Computed values

## Ru(acac)2(CO)2* → Ru(acac)(CO)2* + acac* (acac = acetylacetonate) on Ru(0001) with a preadsorbed Zn layer of 15.7 per nm², 1.59 nm² cell, acac: acetylacetonate
harmonic transition-state theory on rev-vdW-DF2 results
remark: this method missed its lab check on clean surfaces' barriers; DFT didn't follow the whole path; may be too fast, as any rise to the separated fragments isn't counted
base-10 logarithm of the forward reaction rate constant in s⁻¹ at 200 °C: 2.0
base-10 logarithm of the forward reaction rate constant in s⁻¹ at 300 °C: 3.9
base-10 logarithm of the forward reaction rate constant in s⁻¹ at 400 °C: 5.2
base-10 logarithm of the reactive sticking coefficient at 300 °C: -10.8

## Mo(111) surface reaction step Al(CH3)3F(s) + MoF5(s) → Al(CH3)2F(s) + Mo(CH3)F5(s), with (s) denoting an adsorbed surface species
harmonic transition-state theory on optB88-vdW//rev-vdW-DF2 results
remark: the same calculation in rev-vdW-DF2 missed its lab check on barriers; only an estimate, as no saddle converged; further bonds break past the saddle
common logarithm of the rate constant of the forward reaction in s⁻¹ per site, at 200 °C and unit coverages: -4.4
common logarithm of the rate constant of the forward reaction in s⁻¹ per site, at 300 °C and unit coverages: -1.2
common logarithm of the rate constant of the forward reaction in s⁻¹ per site, at 400 °C and unit coverages: 1.0
log10(k_rev/s⁻¹) at 300 °C, per site at unit coverages: -5.5

## cyclo[C(O)CCHCHCHCCHCH](ads) → CHCHCCHCHCHCCO(ads) on Rh(100)
harmonic transition-state theory on rev-vdW-DF2 results
remark: this method missed its lab check on barriers
base-10 logarithm of the forward reaction rate constant in s⁻¹ at 200 °C: 5.3
base-10 logarithm of the forward reaction rate constant in s⁻¹ at 300 °C: 6.7
base-10 logarithm of the forward reaction rate constant in s⁻¹ at 400 °C: 7.7
decadic logarithm of the backward rate coefficient in s⁻¹ at 300 °C: -4.3

## reaction IrCp(CO)2* + O* → Ir(CO)2* + cyclo[CH(O)CHCHCHCH]* on Ir(111) precovered with 5.0 O per nm², 1.61 nm² of surface per periodic cell
harmonic transition-state theory on rev-vdW-DF2 results
remark: this method missed its lab check on clean surfaces' barriers; an adsorbate's ring lies on the surface, and has nearly left its metal; the barrier may be too low, as DFT didn't follow the whole path; DFT didn't follow the whole path; may be too fast, as any rise to the separated fragments isn't counted
common logarithm of the rate constant of the forward reaction in s⁻¹ per site, at 200 °C and unit coverages: -0.9
common logarithm of the rate constant of the forward reaction in s⁻¹ per site, at 300 °C and unit coverages: 1.7
common logarithm of the rate constant of the forward reaction in s⁻¹ per site, at 400 °C and unit coverages: 3.5